Simulation summary

At the HSE06 ΔSCF on r2SCAN geometries level, an O atom (neighbours In at 2.15 Å (which has 5 O), In at 2.16 Å (6 O), In at 2.31 Å (6 O), In at 2.37 Å (5 O); 2.53 Å from the defect) at interstitial H (charge -1; as H on metal; nearest metals In at 1.9 Å, In at 2.0 Å, In at 2.9 Å, In at 3.0 Å and In at 3.2 Å) in amorphous In2O3 (remark: not checked against measurements; a learned potential made the glass; usually not the lowest form at this charge; without the cell's charged background, about 0.2 eV higher per unit of positive charge) shows a core-level O 1s binding-energy shift (relative to its element's mean in the defect-free film) of -0.63 eV.
According to LAK on r2SCAN geometries, a Zn atom (bonded to 5 O; 3.31 Å from the defect) at interstitial H (charge -1; as a hydroxyl; nearest metals Zn at 2.3 Å, In at 2.6 Å, Ga at 2.7 Å, In at 2.8 Å and Ga at 2.8 Å) in non-crystalline In–Ga–Zn oxide with [In]:[Ga]:[Zn] = 1:1:4 (remark: such values missed their lab check; a learned potential made the glass; it may ionize in a larger cell; metals trap two of the electrons, and in HSE06 such forms are almost never as stable as charge +1) has a quadrupole coupling C_Q of ⁶⁷Zn of -17.2 MHz.
At the HSE06 on r2SCAN geometries level, an O atom (bonded to 2 In and 2 Zn; 3.10 Å from the defect) at interstitial H (charge -1; as H on metal; nearest metals Zn at 1.7 Å, In at 1.8 Å, Zn at 2.5 Å, In at 2.8 Å and Zn at 3.3 Å) in amorphous indium zinc oxide with an atomic In:Zn ratio of 1:1 (remark: such values missed their lab check; a learned potential made the glass; usually not the lowest form at this charge) shows a quadrupole coupling C_Q of ¹⁷O of -2.06 MHz.
At the r2SCAN+rVV10 level, a slab model of the orthorhombic Pca21 ZrO<sub>2</sub> (001) surface (free-standing, 2 cation layers) (polar axis c, with 1 × (F⁻ added on the positive face and O replaced by F on the negative face) per 27 Å² cell, faces named by its polarization as cut) (remark: not checked against measurements; the film left that phase as it relaxed, and what it became depends on the search) shows a mean bond length of F bound to 2 cations (at the polarization's negative face) of 2.14 Å, a mean Bader charge of F bound to 2 cations (at the polarization's negative face) of -0.76 e, a mean bond length of O bound to 2 cations (at the polarization's negative face) of 1.97 Å, a mean Bader charge of O bound to 2 cations (at the polarization's negative face) of -1.20 e, a mean bond length of O bound to 3 cations (at the polarization's negative face) of 2.12 Å and a mean Bader charge of O bound to 3 cations (at the polarization's negative face) of -1.32 e.